First-principles data

## gaseous PtCl2(cod), name: dichloro(1,5-cyclooctadiene)platinum
ωB97X-D3(BJ) results
stockholder (Hirshfeld) charge on Pt: 0.42 e
Hirshfeld charge q(Cl) per atom: -0.32 e
Hirshfeld charge on the 1,5-COD ligand: 0.20 e